First-principles data

## Rb6AuH3Cl2 [C2/m]
HSE06 hybrid DFT results
calculated energy gap: 3.52 eV

## TiNb₂B₆ [#191]
r2SCAN meta-GGA results
calculated energy gap: 0.00 eV

## SmMo₂SbO₉ [#15]
HSE06 hybrid DFT results
remark: 4f levels left out
calculated energy gap: 4.26 eV

## alpha-palladium dichloride
r2SCAN+rVV10 results
calculated energy gap: 0.97 eV

## Mg14ZnVO16 [Pmmm]
r2SCAN+U results
calculated energy gap: 2.15 eV

## BiAsO₃ [#14]
HSE06 hybrid DFT results
calculated energy gap: 3.29 eV

## Ca₂PuO₄ [#55]
HSE06 hybrid DFT results
calculated energy gap: 3.52 eV

## Cs₂LaPaS₄ [#10]
HSE06 hybrid DFT results
calculated energy gap: 0.00 eV